Compound  Symmetry  Theory  Elastic stiffness constant C15 [GPa]
Ba7Sn(BO3)6  R-3, no. 148  r2SCAN meta-GGA  2.9